{"formula": "InAl5N4As2", "sg": "R3", "case": "+1.6% (0001) biaxial strain", "xc": "HSE06", "theoretical energy band gap [eV]": 1.5}
{"formula": "MoPt2Ag", "sg": "P4/mmm", "xc": "MACE-MPA-0 (machine-learned potential)", "minimum optical phonon frequency ω_min at the Γ point (imaginary modes negative) [cm^-1]": 73.30}
{"formula": "B2AsN", "sg": "P-4m2", "case": "+0.5% (001) biaxial strain", "xc": "HSE06", "relative change in the (001) interplanar spacing [%]": -0.228}
{"formula": "FrKF2", "sg": "R-3m", "xc": "PBEsol", "minimum optical phonon frequency ω_min at the Γ point (imaginary modes negative) [cm^-1]": 63.16, "orientationally averaged electronic relative permittivity εr,∞": 2.409, "zero-frequency electronic refractive index (directional average)": 1.552, "double refraction (ne − no)": -0.037}
{"formula": "Au7Cu", "sg": "Fm-3m", "xc": "r²SCAN", "E_f [eV atom⁻¹]": 0.0}
{"formula": "V9Ti2Re", "sg": "Cmmm", "xc": "r²SCAN", "vL (polycrystal) [km s⁻¹]": 5.663, "transverse sound velocity vt of the polycrystalline aggregate [km s⁻¹]": 2.209, "Debye temperature derived from elastic moduli [K]": 310.1}
{"formula": "ErFe2Si2", "sg": "I4/mmm", "case": "+2% (001) biaxial strain", "xc": "HSE06", "remark": "doubtful", "N(E) within ~0.2 eV of EF [states/eV per atom]": 0.250}
{"formula": "Y2BiO2", "sg": "I4/mmm", "case": "[100] axis strained uniaxially by +4.5%", "xc": "mBEEF", "N(E) within ~0.2 eV of EF [states/eV per atom]": 0.123, "uniaxial stress (tension positive) [GPa]": 3.750}
{"formula": "Na2PbSe2", "sg": "P-3m1", "xc": "PBEsol", "remark": "without LO-TO splitting", "highest-frequency Γ mode without LO–TO splitting [cm^-1]": 196}
{"formula": "NbNi2", "sg": "Fd-3m", "xc": "SCAN", "mean atomic volume [Å³ per atom]": 13}
{"formula": "Hf2MnRh", "sg": "P4/mmm", "case": "[110] axis strained uniaxially by +1.6%", "xc": "r²SCAN", "theoretical energy band gap [eV]": 0.0}
{"formula": "CaAl4As4Se", "sg": "R3m", "xc": "r2SCAN+D3(BJ)", "direction-averaged hole mass mh (harmonic mean) [m_e]": 0.380}